Computed values

Crystal & Symmetry & System & Method & Remark & Result \\
\hline
Ti$_3$ZrSi$_8$ & No. 21 & - & RPBE & - & density of states within about 0.4 eV of the Fermi level 0.355 states/eV per atom \\
Hf$_3$CN$_2$ & No. 182 & - & r²SCAN & - & density of states within about 0.4 eV of the Fermi level 0.251 states/eV per atom \\
W$_3$NbS$_7$Se & No. 6 & - & rVV10 & - & density of states within about 0.4 eV of the Fermi level 0.234 states/eV per atom \\
NbMo2VS8 & P-6m2 & - & LDA & - & density of states within about 0.4 eV of the Fermi level 0.375 states/eV per atom; spin polarisation near the Fermi level -3.86 %; largest spin moment on one atom 0.305 μB \\
Co$_8$Nb$_2$TaTi & No. 160 & +1.5% biaxial strain in the (0001) plane & PBEsol & - & density of states within about 0.4 eV of the Fermi level 1.483 states/eV per atom; energy relative to the unstrained cell 8.042 meV/atom; mean in-plane stress, positive in tension 7.140 GPa \\
NbW2MoSe8 & P-6m2 & - & GFN1-xTB (tight binding) & - & density of states within about 0.4 eV of the Fermi level 0.277 states/eV per atom \\
MnZnSeTe & No. 166 & spins ferromagnetic & r²SCAN & - & density of states within about 0.4 eV of the Fermi level 0.339 states/eV per atom; spin polarisation near the Fermi level -9.37 %; largest spin moment on one atom 4.267 μB \\
VZr$_3$Hf$_2$N$_6$ & No. 5 & +3% uniaxial strain along [010], other dimensions held & PBEsol & - & density of states within about 0.4 eV of the Fermi level 0.383 states/eV per atom; energy relative to the unstrained cell 13.16 meV/atom; uniaxial stress, positive in tension 12.18 GPa \\
SnVSe$_4$ & No. 10 & -1.5% uniaxial strain along [010] & LDA & - & density of states within about 0.4 eV of the Fermi level 0.598 states/eV per atom; largest spin moment on one atom 0.832 μB \\
Al$_5$Nb & No. 182 & - & RPBE & doubtful & density of states within about 0.4 eV of the Fermi level 0.508 states/eV per atom \\
Zr$_2$CN & No. 59 & - & PBEsol & - & density of states within about 0.4 eV of the Fermi level 0.231 states/eV per atom \\
Ru$_8$Nb$_4$TaTi$_3$ & No. 99 & at 8 GPa & PBE & - & density of states within about 0.4 eV of the Fermi level 0.764 states/eV per atom \\
NbZrHf$_2$O$_8$ & No. 38 & -0.5% biaxial strain in the (010) plane & PBEsol & doubtful: the average over energy may be far from the value at the Fermi level itself, and can even change the other way & density of states within about 0.4 eV of the Fermi level 0.305 states/eV per atom \\
W$_2$NbTaSe$_8$ & No. 187 & -0.5% uniaxial strain along [11-20] & PBE+D3(BJ) & - & density of states within about 0.4 eV of the Fermi level 0.377 states/eV per atom; energy relative to the unstrained cell 0.303 meV/atom; uniaxial stress, positive in tension -0.828 GPa \\
MoW$_3$Se$_2$Te$_6$ & No. 6 & -1% biaxial strain in the (001) plane & rVV10 & - & density of states within about 0.4 eV of the Fermi level 0.283 states/eV per atom \\
PdSi & No. 59 & - & PBEsol & - & density of states within about 0.4 eV of the Fermi level 0.216 states/eV per atom \\
PtZrS$_2$Se$_2$ & No. 164 & +6.75% shear strain between [1-100] and [11-20] & PBE+D3(BJ) & - & density of states within about 0.4 eV of the Fermi level 0.161 states/eV per atom; energy relative to the unstrained cell 16.40 meV/atom; shear stress 3.696 GPa \\
B$_4$N$_3$Sb & No. 38 & - & rVV10 & - & density of states within about 0.4 eV of the Fermi level 0.128 states/eV per atom \\
GaB5N5P & P3m1 & -2.4% biaxial strain in the (0001) plane & PBE & doubtful & density of states within about 0.4 eV of the Fermi level 0.069 states/eV per atom \\
SnIn$_6$Au$_2$ & No. 164 & - & PBE & - & density of states within about 0.4 eV of the Fermi level 0.329 states/eV per atom \\
Nb$_3$Si$_4$C$_5$Ge$_2$ & No. 8 & - & PBE & - & density of states within about 0.4 eV of the Fermi level 0.295 states/eV per atom \\
MoHfN$_2$ & No. 164 & P-3m1 order with 8% unlike pairs & WC & - & density of states within about 0.4 eV of the Fermi level 0.415 states/eV per atom \\
Pt$_2$RuTiSi$_8$ & No. 10 & at 4 GPa & SCAN & - & density of states within about 0.4 eV of the Fermi level 0.332 states/eV per atom \\
Al$_8$TaTi$_3$ & No. 44 & - & vdW-DF-C09 & - & density of states within about 0.4 eV of the Fermi level 0.466 states/eV per atom \\